Calculated properties

trigonal IrMgRbCl6 in P312, No. 149 / DFT (PBEsol) (remark: doubtful) / hole conductivity effective mass (directional harmonic mean) 3.216 m_e
monoclinic N in C2/m, No. 12, at 2 GPa / PBEsol+D3(BJ) (remark: doubtful) / hole conductivity effective mass (directional harmonic mean) 3.301 m_e
PbBeZnSe3 in P3m1 / r2SCAN meta-GGA / hole conductivity effective mass (directional harmonic mean) 0.435 m_e
tetragonal Li5PS in P4/mmm, No. 123 / DFT (PBEsol) / hole conductivity effective mass (directional harmonic mean) 0.432 m_e / Voigt–Reuss–Hill shear modulus 38.78 GPa / aggregate Young's modulus Y (VRH) 89.86 GPa / elastic tensor component C11 109.0 GPa / elastic tensor component C12 -1.14 GPa
NaCl3 in R-3m, +1% uniaxial strain along [1-100], other dimensions held / HSE06 hybrid DFT (remark: doubtful) / hole conductivity effective mass (directional harmonic mean) 2.330 m_e
monoclinic CdSbO2F in P21/m, No. 11, -2% uniaxial strain along [010] / rev-vdW-DF2 / hole conductivity effective mass (directional harmonic mean) 0.876 m_e / E(ε) − E(0) 1.805 meV per atom / σ_uniaxial (tensile > 0) -1.825 GPa
tetragonal CTe2 in P42/mnm, No. 136 / r2SCAN+D3(BJ) / hole conductivity effective mass (directional harmonic mean) 0.522 m_e
cubic Hg3PbS4 in P-43m, No. 215 / TASK / hole conductivity effective mass (directional harmonic mean) 1.476 m_e